Simulation summary

[PBEsol] hydroxylated α-cristobalite SiO2(101) (single silanols, 4.9 OH/nm²), band of the Mo-O stretch of O bonded to Mo (mixed with the Si-O stretch of O bonded to Mo and Si; the lower in wavenumber of 2 such; one mode per cell) at the reacting site after the step O-MoOCl3* + H → O-MoOCl2* + HCl (earlier: MoOCl4 binds at O-H and loses Cl as HCl), cell area 1.6 nm² (remark: such values missed their lab check in r2SCAN+rVV10; the product may have lower forms): band position (harmonic approximation) = 985 cm^-1